the reaction of H2O2 with AlCl2(NH2)(H2O) in water to give AlCl2(ONH2)(H2O) and H2O (1 M undissociated species in pure water, implicit solvent only) was studied in DLPNO-CCSD(T)/CBS//B3LYP-D4 plus ωB97M-V/SMD solvation (remark: checked against only a few measurements), where its change in Gibbs energy on reaction at 25 °C equals -93.9 kJ mol⁻¹.
Within ωB97M-V/SMD//B3LYP-D4, the aqueous reaction H2O + In(OH)2(NHInF2(H2O))(H2O) → In(OH)2(NH2)(H2O) + InF2(OH)(H2O) (undissociated molecules at 1 mol/L in pure water, no explicit solvent) (remark: checked against only a few measurements) is found to have a change in Gibbs energy on reaction at 25 °C of 11.2 kJ mol⁻¹ and a change in electronic energy on reaction of 38.4 kJ mol⁻¹.
Within DLPNO-CCSD(T)/CBS//B3LYP-D4 plus ωB97M-V/SMD solvation, the reaction of H2O with Al(OH)2(PH2)(H2O) in water to give PH3 and Al(OH)3(H2O) (1 M undissociated species in pure water, implicit solvent only) (remark: checked against only a few measurements) is found to have a change in Gibbs energy on reaction at 25 °C of -93.1 kJ mol⁻¹.
the aqueous reaction HF + H7FO12Si8 (SMILES F[Si]12O[SiH]3O[SiH]4O[SiH]5O[SiH](O3)O[SiH](O[SiH](O5)O[SiH](O4)O1)O2) → H8F2O12Si8 (SMILES O[SiH]1O[SiH]2O[SiH]3O[SiH](O1)O[SiH]1O[SiH](O3)O[SiH](O2)O[Si](F)(F)O1) (1 M undissociated species in pure water, implicit solvent only) was studied in ωB97M-V/SMD//B3LYP-D4 (remark: checked against only a few measurements; the continuum hydrates HF too weakly), where its change in Gibbs energy on reaction at 25 °C equals 0.3 kJ mol⁻¹ and its change in electronic energy on reaction equals -32.9 kJ mol⁻¹.
Within DLPNO-CCSD(T)/CBS//B3LYP-D4 plus ωB97M-V/SMD solvation, the reaction of HOCl with SiH2(OH)(PH2) in water to give HCl and SiH2(OH)(OPH2) (1 M undissociated species in pure water, implicit solvent only) (remark: checked against only a few measurements) is found to have a change in Gibbs energy on reaction at 25 °C of -313.9 kJ mol⁻¹.
the aqueous reaction H15FSi10 (SMILES F[SiH]1[SiH]2[SiH2][SiH]3[SiH2][SiH]([SiH2]2)[SiH2][SiH]1[SiH2]3) + HOCl → HCl + H15FOSi10 (SMILES F[SiH]1O[SiH]2[SiH2][SiH]3[SiH2][SiH]([SiH2]2)[SiH2][SiH]1[SiH2]3) (1 M undissociated species in pure water, implicit solvent only) was studied in DLPNO-CCSD(T)/CBS//B3LYP-D4 plus ωB97M-V/SMD solvation (remark: checked against only a few measurements), where its change in Gibbs energy on reaction at 25 °C equals -415.4 kJ mol⁻¹.
Within LC-ωPBE-D3(BJ)/SMD//B3LYP-D4, the aqueous reaction Si(NH2)3(NHSiF3) + H2O → Si(NH2)4 + SiF3(OH) (undissociated molecules at 1 mol/L in pure water, no explicit solvent) (remark: checked against only a few measurements) is found to have a change in Gibbs energy on reaction at 25 °C of -14.0 kJ mol⁻¹.
the reaction of H2O2 with GeF(OH)(SiH3)2 in water to give H2O and GeF(OH)(SiH3)(OSiH3) (1 M undissociated species in pure water, implicit solvent only) was studied in DLPNO-CCSD(T)/CBS//B3LYP-D4 plus ωB97M-V/SMD solvation (remark: checked against only a few measurements), where its change in Gibbs energy on reaction at 25 °C equals -464.5 kJ mol⁻¹.